Computed values

MACE-MPA-0 (machine-learned potential) gives Ni₄Rh₂WNb (Cmmm, orthorhombic) a mixing enthalpy with respect to P4/mmm WRhNi₂ and P4/mmm NbRhNi₂ of -16.24 meV per atom.